Simulation summary

[r2SCAN with semicore states] Ga-Zn-O in the amorphous phase (Ga:Zn at. ratio 5:1), Ga atom (bonded to 4 O at 1.83 to 1.89 Å), defect-free, melt-quenched sample 4 (remark: such values missed their lab check; a learned potential made the glass): ⁷¹Ga C_Q = 19.3 MHz
[r2SCAN with semicore states] Ga-Zn-O in the amorphous phase (Ga:Zn at. ratio 2:1), Ga atom (bonded to 4 O at 1.86 to 1.91 Å), defect-free, melt-quenched sample 6 (remark: such values missed their lab check; a learned potential made the glass): ⁷¹Ga C_Q = -20.6 MHz
[HSE06 on r2SCAN geometries] amorphous In-Ga-Zn-O (In:Ga:Zn = 2:3:1), Ga atom (bonded to 4 O; 2.63 Å from the defect) at interstitial H (charge +1; as a hydroxyl; nearest metals Ga at 2.6 Å, In at 2.7 Å, In at 2.7 Å, Zn at 3.2 Å and Ga at 3.2 Å) (remark: such values missed their lab check; a learned potential made the glass; includes a lasting rearrangement of the glass): ⁷¹Ga C_Q = 16.3 MHz
[LAK on r2SCAN geometries] In-Ga-O in the amorphous phase (In:Ga at. ratio 1:5), Ga atom (neighbours O at 1.81, 1.82, 1.89 and 1.95 Å; nearest metal In at 3.16 Å; 2.56 Å from the defect) at interstitial H (charge +1; as a hydroxyl; nearest metals Ga at 2.4 Å, Ga at 2.5 Å, Ga at 2.6 Å, In at 2.8 Å and Ga at 2.8 Å) (remark: such values missed their lab check; a learned potential made the glass): ⁷¹Ga C_Q = -26.6 MHz, quadrupole asymmetry parameter η = 0.76
[HSE06 on r2SCAN geometries] amorphous In-Ga-Zn-O (In:Ga:Zn = 1:4:1), Ga atom (with a share of the trapped electrons; neighbours O at 1.88, 1.95 and 1.97 Å; nearest metal In at 2.91 Å; 1.35 Å from the defect) at an O vacancy with one H 2.6 Å away (charge -1; as H on metal; the missing O was bonded to 1 In and 2 Ga; the metals nearest to the vacant site are Ga at 1.4 Å, In at 1.9 Å, Ga at 2.1 Å, Zn at 3.1 Å and Ga at 3.4 Å) (remark: such values missed their lab check; a learned potential made the glass; metals trap two of the electrons, and in HSE06 such forms are almost never as stable as charge +1): ⁷¹Ga C_Q = -21.5 MHz, quadrupole asymmetry parameter η = 0.47
[LAK on r2SCAN geometries] In-Ga-O in the amorphous phase (In:Ga at. ratio 1:2), Ga atom (neighbours O at 1.81, 1.86 and 1.93 Å; H at 1.58 Å; nearest metal Ga at 3.18 Å; 1.58 Å from the defect) at an O vacancy holding one H (charge -1; as H on metal; the missing O was bonded to 2 In and 1 Ga; nearest metals Ga at 1.6 Å, In at 2.4 Å, In at 2.5 Å, Ga at 3.2 Å and Ga at 3.4 Å) (remark: such values missed their lab check; a learned potential made the glass; metals trap two of the electrons, and in HSE06 such forms are almost never as stable as charge +1; includes a lasting rearrangement of the glass; the sign means little, as η is near 1): ⁷¹Ga C_Q = -22.1 MHz, quadrupole asymmetry parameter η = 0.94
[r2SCAN] amorphous-phase Ga2O3, Ga atom (bonded to 4 O; 2.96 Å from the defect) at interstitial H (charge +1; as a hydroxyl; nearest metals Ga at 2.4 Å, Ga at 2.5 Å, Ga at 2.7 Å, Ga at 3.0 Å and Ga at 3.5 Å) (remark: such values missed their lab check; a learned potential made the glass; includes a lasting rearrangement of the glass; the sign means little, as η is near 1): ⁷¹Ga C_Q = 18.4 MHz, quadrupole asymmetry parameter η = 0.92